HSE06-D3(BJ)//r²SCAN+rVV10 run on fluorinated α-Al2O3(0001), θ(F) = 15.3 nm⁻², reaction Al(hfac)2* + F* + Hhfac(g) → Al(hfac)3* + HF(g) at a top Al atom (originally bonded to 3 O and 3 F), surface unit cell of 1.37 nm² (remark: not checked against measurements) finished: ligand uptake energy (negative = exothermic) = 0.32 eV
r²SCAN+rVV10 run on fluorinated wurtzite ZnO(10-10), with 11.9 F per nm², reaction Zn* + F* + Htfac(g) → Zn(tfac)* + HF(g) (tfac = trifluoroacetylacetonate) at a top Zn atom (originally bonded to 4 F and 1 O), 1.34 nm² cell (remark: not checked against measurements; the surface is metastable, as it has a lower form) finished: ligand uptake energy (negative = exothermic) = -0.51 eV